montroydite (mercury monoxide) (space group Pnma) was studied in r²SCAN+rVV10, where its magnetic moment equals 0.00 μB/atom.
Within DFT-PBEsol, CaCdIn6 (space group Fm-3m) is found to have a magnetic moment of 0.00 μB/atom.